Computed values

[r²SCAN] boron substituting for silicon with added hydrogen close to the interface between HfO₂ and Si(001), located 0.0 Å into the amorphous HfO₂ film from interface 1, the upper (001) silicon surface (remark: one site in one model; the passivant doesn't stay bonded at the defect; binding against interstitial H probably comes from the glass's unlike sites, not an attraction; not checked against measurements): binding energy relative to interstitial H at a depth of 7.9 Å in the Si (positive if bound) with the Fermi level at Si midgap = 2.03 eV